formula; symmetry; system; theory; remark; formation energy [eV]
CaTiIr2Ge; I-4m2, no. 119; neutral vacancy on the iridium sublattice, 25-atom cell, from the pure elements; LDA; doubtful: it includes the strain energy of another functional's geometry; 2.41
MgSnC2O6; R-3, no. 148; neutral vacancy on the carbon sublattice, 40-atom cell, from the pure elements; TM; doubtful: it includes the strain energy of another functional's geometry; 4.81
Bi4V2O11; P-1, no. 2; neutral vanadium on the bismuth site (site 2 of 2), 34-atom cell, from the pure elements; r2SCAN; -; -2.35
PdAuIn4; P4/mmm, no. 123; neutral palladium on the gold site, 24-atom cell, from the pure elements; PBEsol; -; -0.51
ordered TaWSe2.5Te1.5; P1, no. 1; neutral vacancy on the selenium sublattice (site 4 of 5), 24-atom cell, from the pure elements; rev-vdW-DF2; -; 2.97
Sc8GeAs5; I-4, no. 82; neutral vacancy on the arsenic sublattice (site 2 of 2), 28-atom cell, from the pure elements; PET-OMat-S (machine-learned potential); -; 3.51
Ga3Al5As8; Cm; neutral Ga interstitial, 64-atom cell, from the pure elements; HSE06; doubtful: it includes the strain energy of another functional's geometry; 3.49
InAl3P2As2; P-4m2; neutral Al vacancy (next to 4 P), 32-atom cell, from the pure elements; LDA; doubtful: it includes the strain energy of another functional's geometry; 4.87
MgCuPI; Pmm2, no. 25; neutral vacancy on the phosphorus sublattice, 32-atom cell, from the pure elements; LDA; doubtful: it includes the strain energy of another functional's geometry; 0.20
ordered In0.25Ga0.75As0.75Sb0.25; Amm2, no. 38; neutral vacancy on the gallium sublattice (next to 2 As and 2 Sb), 32-atom cell, from the pure elements; MACE-MPA-0 (machine-learned potential); -; 1.51
ordered Cd0.25Hg0.75Te; I-42m, no. 121; neutral vacancy on the cadmium sublattice, 32-atom cell, from the pure elements; r2SCAN; doubtful; 2.19
WVS3Se; P3m1, no. 156; neutral selenium self-interstitial, 36-atom cell, from the pure elements; vdW-DF; doubtful: it includes the strain energy of another functional's geometry; 3.19
Pt4Pd3Ni; C2/m; neutral Pt vacancy (next to 3 Ni, 5 Pd and 4 Pt), 32-atom cell, from the pure elements; r2SCAN; -; 1.23
Ca3Pt2Rh2Ge4; Immm; neutral Pt-on-Rh antisite, 33-atom cell, from the pure elements; PBEsol; -; -0.01
Li2PbGeS3Se; Cm, no. 8; neutral selenium on the lead site, 32-atom cell, from the pure elements; LDA; doubtful: it includes the strain energy of another functional's geometry; 2.21
V6MnRu; Amm2; neutral V-on-Ru antisite, 32-atom cell, from the pure elements; MACE-MPA-0 (machine-learned potential); -; 0.82
ordered InP0.5Sb0.5; P3m1, no. 156; neutral antimony self-interstitial, 36-atom cell, from the pure elements; BEEF-vdW; doubtful: it includes the strain energy of another functional's geometry; 1.89
Rh2Te; P31m; neutral Te-on-Rh antisite (4-fold site), 27-atom cell, Rh-rich; HSE06; doubtful: it includes the strain energy of another functional's geometry; 3.38
Pb6SSeTe4; P1, no. 1; neutral sulfur self-interstitial, 36-atom cell, from the pure elements; LDA; doubtful: it includes the strain energy of another functional's geometry; 0.25
MgCu2-type YbFe2; -; neutral iron on the ytterbium site, 24-atom cell, Yb-rich; r2SCAN; doubtful: it includes the strain energy of another functional's geometry; -0.81
Na3Ca3AlP4; P63mc, no. 186; neutral vacancy on the calcium sublattice, 44-atom cell, from the pure elements; r2SCAN+rVV10; doubtful: it includes the strain energy of another functional's geometry; 4.76
Cu3PS4; P-43m, no. 215; neutral sulfur on the copper site, 32-atom cell, from the pure elements; AM05; doubtful: it includes the strain energy of another functional's geometry; 1.72
VRuCoSi3; R3m, no. 160; neutral vacancy on the cobalt sublattice, 24-atom cell, from the pure elements; MACE-MPA-0 (machine-learned potential); -; 2.79
MoIr2Co; Cmcm, no. 63; neutral cobalt on the iridium site, 32-atom cell, from the pure elements; r2SCAN+rVV10; doubtful: it includes the strain energy of another functional's geometry; -0.41
CdRhF6; R-3, no. 148; neutral vacancy on the rhodium sublattice, 32-atom cell, from the pure elements; PET-OMat-S+D3(BJ) (machine-learned potential); -; 9.28
Ta2InSe2S2; Cm; neutral Se vacancy, 35-atom cell, from the pure elements; HSE06; doubtful: it includes the strain energy of another functional's geometry; 3.44
Ti6ZnTe2; P-62m, no. 189; neutral zinc on the titanium site (11-fold site), 27-atom cell, from the pure elements; TPSS; doubtful: it includes the strain energy of another functional's geometry; 1.25
WPt5; Cmmm, no. 65; neutral vacancy on the platinum sublattice (site 1 of 3), 36-atom cell, Pt-rich; HSE06; doubtful: it includes the strain energy of another functional's geometry; 1.01
ordered Ba0.25Sr0.75S; P4/mmm, no. 123; neutral vacancy on the strontium sublattice (site 1 of 2), 32-atom cell, from the pure elements; r2SCAN; -; 8.22
Sc5RuPd4; P4/mmm, no. 123; neutral scandium on the ruthenium site, 40-atom cell, from the pure elements; OFR2; doubtful: it includes the strain energy of another functional's geometry; 2.26
Ba2Cu4SnSb3; P-4m2, no. 115; neutral vacancy on the copper sublattice (site 1 of 3), 30-atom cell, from the pure elements; HSE06; doubtful: it includes the strain energy of another functional's geometry; 0.69
ordered KNa0.5Li0.5Te; P-4m2, no. 115; neutral lithium on the sodium site, 48-atom cell, from the pure elements; r2SCAN; -; -0.27